Computed values

- reduced-density amorphous InGaZnO₄ (ρ = 4.75 g cm⁻³), Zn atom (bonded to 3 O; 3.67 Å from the defect) at an O vacancy (charge +2; the missing O was bonded to 3 In; nearest metals In at 2.2 Å, In at 2.3 Å, In at 2.6 Å, Ga at 3.3 Å and Zn at 3.7 Å): HSE06 on r2SCAN geometries (remark: such values missed their lab check; a learned potential made the glass; includes a lasting rearrangement of the glass) ⁶⁷Zn quadrupolar coupling constant C_Q 52.5 MHz